[PBEsol] Li₅LuF₈ [I4̄m2]: static k value = 15.4
[PBEsol] CaZn3O4 [R3m] (remark: doubtful): static k value = 10.1
[r2SCAN] PtCaH₄ [Immm]: static k value = 15.4
[PBEsol] CuGaCl4 [I-4]: static k value = 5.0